DFT results

KCo(SO4)2 (C2/m); r2SCAN+U; E_hull: 0.0 meV atom⁻¹; ρ: 2.97 g cm⁻³